DFT results

With r2SCAN + SOC, we obtain for holes in Ba2ZnMoO6 (Fm-3m) a Seebeck coefficient (1e+18 cm⁻³ doping, 300 K) of 749 μV K⁻¹, a Seebeck coefficient (1e+19 cm⁻³ doping, 300 K) of 550 μV K⁻¹, a Seebeck coefficient (1e+20 cm⁻³ doping, 300 K) of 352 μV K⁻¹ and a Seebeck coefficient (1e+21 cm⁻³ doping, 300 K) of 158 μV K⁻¹.